We ran r2SCAN on Zn$_{2}$HgBeMg$_{2}$Te$_{6}$ (space group C2, #5) (sheared by +2.25% between the [100] and [010] axes) and found that its ε(0) is 10.6. When InLi$_{5}$O$_{4}$ (space group P2/m, #10) is calculated with SevenNet-l3i5 (machine-learned potential), the volume per atom is 9.5 Å^3/atom. When Be$_{2}$SSe (space group P-4m2, #115) ((100) biaxial strain, ε = -1%) is calculated with SCAN, the volume per atom is 15.5 Å^3/atom. We ran HSE06 on AlSc$_{2}$N$_{3}$ (space group Immm, #71) (uniaxial [001] strain of -1%) and found that its calculated direct band gap is 2.893 eV, its strain energy is 1.525 meV atom⁻¹ and its axial stress under uniaxial loading (tensile positive) is -4.553 GPa.